First-principles data

- AsMn2SbO6 in R3m, no. 160, -3% (0001) biaxial strain: GGA-PBEsol density of states N(E) averaged over approximately EF ± 0.2 eV 0.135 states/eV per atom, spin polarization near the Fermi level 100 %, highest spin magnetic moment among all atomic sites 3.671 μB
- δ-WC, -3% (0001) biaxial strain: GGA-PBEsol density of states N(E) averaged over approximately EF ± 0.2 eV 0.130 states/eV per atom, strain energy 57.17 meV atom⁻¹, avg. in-plane stress (+ = tension) -31.15 GPa
- Pt3Zn3Sn2 in Pm, +1.2% shear strain between [010] and [100]: BLYP (remark: doubtful: it relaxed to a cell whose proportions differ from the given one's by over 8%) density of states N(E) averaged over approximately EF ± 0.2 eV 0.331 states/eV per atom, strain energy 0.391 meV atom⁻¹, shear stress σs 0.530 GPa
- ordered Ta1.5Nb1.5C2 in P3m1, no. 156: LDA (remark: doubtful: the average over energy may be far from the value at the Fermi level itself, and can even change the other way) density of states N(E) averaged over approximately EF ± 0.2 eV 0.649 states/eV per atom
- NbZr2O6 in P-3m1, no. 164, +2.4% (0001) biaxial strain: GGA-PBEsol (remark: doubtful: the average over energy may be far from the value at the Fermi level itself, and can even change the other way) density of states N(E) averaged over approximately EF ± 0.2 eV 0.653 states/eV per atom
- ordered Ta0.25Nb0.75N in R-3m, no. 166, at a pressure of 4.5 GPa: revPBE density of states N(E) averaged over approximately EF ± 0.2 eV 0.434 states/eV per atom
- Pd4GeTi in P-6m2, no. 187, at a pressure of 9 GPa: GGA-PBE density of states N(E) averaged over approximately EF ± 0.2 eV 0.704 states/eV per atom
- CdI2-type FeBr2, lattice fixed to that of CoBr2: GGA-PBE density of states N(E) averaged over approximately EF ± 0.2 eV 0.873 states/eV per atom, average electron speed at the Fermi level 1.384 10⁵ m/s, spin polarization near the Fermi level -100 %, highest spin magnetic moment among all atomic sites 3.381 μB; vs expt.: unstrained FeBr2 (P-3m1): ordered moment = 4.2 μB (for Fe, 4.2 K)
- Ni6InAs in P4/mmm, no. 123, +2.4% (100) biaxial strain, out-of-plane dimension fixed: rSCAN (remark: doubtful) density of states N(E) averaged over approximately EF ± 0.2 eV 0.626 states/eV per atom
- Nb2MoN3 in P-6m2, on the lattice of W2MoN3: r²SCAN density of states N(E) averaged over approximately EF ± 0.2 eV 0.356 states/eV per atom
- PdNi3GeSi3 in Pm, at 12 GPa: GGA-PBEsol density of states N(E) averaged over approximately EF ± 0.2 eV 0.307 states/eV per atom
- Hf2CN in Pmmn, no. 59: GGA-PBE density of states N(E) averaged over approximately EF ± 0.2 eV 0.193 states/eV per atom
- Hf2SiC in P4/mmm, no. 123: GGA-PBEsol density of states N(E) averaged over approximately EF ± 0.2 eV 0.165 states/eV per atom, average electron speed at the Fermi level 4.555 10⁵ m/s
- Fe3Co2Mn in P4/mmm, no. 123, lattice fixed to that of Fe3Co2Pt: RPBE density of states N(E) averaged over approximately EF ± 0.2 eV 0.629 states/eV per atom, spin polarization near the Fermi level -18.97 %, highest spin magnetic moment among all atomic sites 3.074 μB
- ordered Hf0.5Ti0.5SeTe, free-standing 2D crystal, uniaxial ε = +1% along the shortest lattice translation: GGA-PBE (remark: doubtful) density of states N(E) averaged over approximately EF ± 0.2 eV 0.276 states/eV per atom
- ZrNbSi2 in Pmmm, no. 47, at a pressure of 5 GPa: GGA-PBEsol density of states N(E) averaged over approximately EF ± 0.2 eV 0.553 states/eV per atom
- Mo: LDA density of states N(E) averaged over approximately EF ± 0.2 eV 0.622 states/eV per atom, average electron speed at the Fermi level 8.187 10⁵ m/s, G_VRH 132.4 GPa, isotropic Young's modulus in the Voigt–Reuss–Hill (VRH) scheme 345.3 GPa, C11 519.2 GPa, C12 180.3 GPa; vs expt.: shear modulus = 126 GPa (polycrystal, 293 K), Young's modulus = 324 GPa (bcc, 298 K), C11 = 460 GPa (bcc, single crystal, 298 K), C12 = 176 GPa (single crystal, 293 K, ultrasonic)
- CaHfPd4P4 in C2/m, no. 12: GGA-PBE density of states N(E) averaged over approximately EF ± 0.2 eV 0.312 states/eV per atom
- LaRu2P2 in I4/mmm, no. 139, -2.4% (110) biaxial strain: GGA-PBE density of states N(E) averaged over approximately EF ± 0.2 eV 0.513 states/eV per atom, strain energy 18.51 meV atom⁻¹, avg. in-plane stress (+ = tension) -7.018 GPa
- NbMoN2 in P3m1, +2.25% shear strain between [1-100] and [0001]: GGA-PBEsol density of states N(E) averaged over approximately EF ± 0.2 eV 0.330 states/eV per atom
- ZrCu in Pm-3m, no. 221, +0.75% (001) biaxial strain: r²SCAN density of states N(E) averaged over approximately EF ± 0.2 eV 1.386 states/eV per atom, average electron speed at the Fermi level 2.914 10⁵ m/s, strain energy 0.223 meV atom⁻¹, avg. in-plane stress (+ = tension) 0.330 GPa
- SrAl2PbO6 in P4/mmm, at 16 GPa: RPBE+D3 density of states N(E) averaged over approximately EF ± 0.2 eV 0.397 states/eV per atom
- KTiSe2 in R3m, no. 160, -4.5% (0001) biaxial strain: AM05 density of states N(E) averaged over approximately EF ± 0.2 eV 0.585 states/eV per atom, average electron speed at the Fermi level 3.265 10⁵ m/s, highest spin magnetic moment among all atomic sites 0.000 μB
- Zr2Nb3C2N3 in R3m: LDA density of states N(E) averaged over approximately EF ± 0.2 eV 0.340 states/eV per atom